Calculated properties

According to rev-vdW-DF2, Ge2Sc2Te5 (space group P-3m1) (-3.6% [0001] uniaxial strain) (remark: doubtful) has an average electron effective mass of 0.52 m0.
According to DFT-PBE, AgLaTe2 (space group R-3m) has a ΔH_f of -0.94 eV atom⁻¹.
According to r²SCAN+rVV10, PbSe4W (space group I41/a) has a ΔH_f of -0.30 eV atom⁻¹.
At the DFT-PBEsol level, a two-dimensional crystal of ordered InSe0.5S0.5 (biaxial strain ε_∥ = +2.4%) shows a calculated min. direct gap of 1.473 eV.